DFT results

At the DFT-HSE06 level, Ti3HfC2N2 [Cmmm, no. 65] (remark: doubtful: it includes the strain energy of another functional's geometry) shows a formation energy from the elements of -1.42 eV per atom. According to DFT-HSE06, LaZnGa2 [R-3m, no. 166] has a formation energy from the elements of -0.56 eV per atom. According to mBEEF, BaPd2Al [P63/mmc, no. 194] has a formation energy from the elements of -0.83 eV per atom. At the r2SCAN+rVV10 level, Ag8Al [I4/mmm] shows a formation energy from the elements of -0.02 eV per atom. According to DFT-r2SCAN, BaAuGaGe2 [I-4m2, no. 119] has a formation energy from the elements of -0.48 eV per atom. According to r2SCAN+D3(BJ), BeZn3Te4 [I-42m] (remark: doubtful: it includes the strain energy of another functional's geometry) has a formation energy from the elements of -0.50 eV per atom. According to DFT-HSE06, InGa3BBi5 [R3m, no. 160] has a formation energy from the elements of 0.23 eV per atom. At the DFT-PBEsol level, Sn2F3Cl [Cmcm, no. 63] shows a formation energy from the elements of -1.94 eV per atom. At the DFT-r2SCAN level, Sr2Sc2O5 [P4/mmm, no. 123] shows a formation energy from the elements of -3.42 eV per atom. According to SevenNet-l3i5 (machine-learned potential), TaGe [Pnma] has a formation energy from the elements of -0.15 eV per atom. At the RPA@PBEsol level, NbMn [Pm-3m, no. 221] (remark: doubtful: it includes the strain energy of another functional's geometry) shows a formation energy from the elements of -0.16 eV per atom. At the DFT (LDA) level, calcium hexafluorotitanate [Fm-3m, no. 225] shows a formation energy from the elements of -3.83 eV per atom. According to MACE-MPA-0 (machine-learned potential), AuPd [I41/amd] has a formation energy from the elements of -0.09 eV per atom. According to r2SCAN+rVV10, TiNbCoAl5 [P4/mmm, no. 123] has a formation energy from the elements of -0.28 eV per atom. According to WC, MgZn3Se4 [P-43m, no. 215] has a formation energy from the elements of -0.75 eV per atom. At the DFT-PBEsol level, NbW3TiC5 [P3m1, no. 156] shows a formation energy from the elements of -0.23 eV per atom.